- Bi2SbGaS6 in R3m: r²SCAN+D3(BJ) hole conductivity effective mass (directional harmonic mean) 1.035 m_0